Computed values

compound & symmetry & functional & B0 [GPa] \\
\hline
Y3Mg4In7Sn4N18 & P3 & r²SCAN & 136 \\
CuBe2BS4 & I-4 & r²SCAN & 109 \\
LuWB₄ & Pbam, #55 & r²SCAN & 236 \\
La3Co2NbO9 & P21/c & r2SCAN+U & 151 \\
ZrTiV2O6 & R3 & r2SCAN+U & 175 \\
MoNiB2 & Pnma & r²SCAN & 306 \\
LaNiAsO₆ & P6₃22, #182 & r²SCAN & 167 \\
Sr₃NdGe₄O₁₂ & P4/mmm, #123 & r2SCAN+rVV10 & 184 \\